formula, space group, functional, remark, energy of mixing from LiNbO3 and LiTaO3 in the R-3 structure [meV/atom]
ordered LiTa0.5Nb0.5O3, R3, DFT-HSE06, doubtful: it includes the strain energy of another functional's geometry, 1.156